Computed values

Within DFT-r2SCAN, GaMg2O4 (I4/mmm, tetragonal) is found to have a volume per atom of 10.7 Å^3/atom.

Within PET-MAD-S 1.6 (machine-learned potential), Na2PbSiSe4 (I-42m) (remark: without LO-TO splitting) is found to have a highest phonon wavenumber at q = 0 (without LO–TO splitting) of 389 cm-1.

Within DFT-PBEsol, Al5P2AsSb2 (R3m, rhombohedral) (R3m site ordering, fraction of unlike pairs = 21%) is found to have a volume per atom of 24.3 Å^3/atom.

Within r²SCAN+rVV10, MgVI4 (P2/m) (remark: doubtful: it includes the strain energy of another functional's geometry) is found to have an enthalpy of formation of -1.29 eV per atom.

Within GLLB-SC, wurtzite gallium(III) phosphide (P63mc, hexagonal) (sheared by +4.5% between the [1-100] and [0001] axes) (remark: doubtful) is found to have a conduction-band effective mass of 0.31 m_0. When GaP (F-43m) is measured, the electron mass is 0.25 m_e (n-type, cyclotron mass, B along [100], pulsed-field cyclotron resonance).

Mo2RuNiSi2 (P-4m2) was studied in DFT-r2SCAN, where its volume per atom equals 15.2 Å^3/atom.

PbIn4 (P-3m1, trigonal) was studied in PBEsol+D3, where its D(E) averaged from about 0.2 eV below to about 0.2 eV above E_F equals 0.438 states/eV per atom.

ZnIrBa2O6 (Fm-3m, cubic) was studied in MACE-MPA-0 (machine-learned potential), where its volume per atom equals 13.9 Å^3/atom.

BaSrSTe (R3m) was studied in DFT (LDA) (remark: without LO-TO splitting), where its highest phonon wavenumber at q = 0 (without LO–TO splitting) equals 188 cm-1.

MoNi4 (I4/m) was studied in r²SCAN+rVV10, where its enthalpy of formation equals -0.04 eV per atom.

Al2GaScO6 (P-3m1, trigonal) (constrained to the ScInAl2O6 lattice) was studied in PBE0, where its calculated band gap E_g equals 5.22 eV.

K2CdTiO4 (I-4) was studied in PBEsol+DMFT, where its largest persistent d-electron local moment in the paramagnet equals 0.038 μB and its largest unscreened (instantaneous) d-shell local moment equals 1.222 μB.

Within DFT-PBEsol, InGa3O6 (Cm) is found to have a volume per atom of 11.7 Å^3/atom.

PtNi3Nb4Si8 (I-42m, tetragonal) was studied in PET-OMat-S (machine-learned potential), where its volume per atom equals 14.4 Å^3/atom.

Within PET-MAD-S 1.6 (machine-learned potential), Co4AsP3Te4 (Cm, monoclinic) is found to have a Hill-averaged shear modulus G_H of 79.87 GPa, a Hill-averaged Young's modulus of 195.8 GPa, a Poisson's ratio (Voigt–Reuss–Hill average) of 0.226, a longitudinal sound speed in the polycrystalline material of 5.573 km s⁻¹, a polycrystalline transverse sound velocity of 3.317 km s⁻¹ and a Θ_D (elastic) of 421.7 K.

Within DFT-r2SCAN, brookite (titania) (under uniaxial strain of +1.5% in the [100] direction) is found to have a hole conductivity effective mass (directional harmonic mean) of 1.570 m_0, a strain energy per atom of 1.439 meV atom⁻¹ and a uniaxial stress σ (positive in tension) of 3.085 GPa. Experimentally, unstrained TiO2 (anatase, I41/amd) has a hole mass of 0.8 m_e (298 K).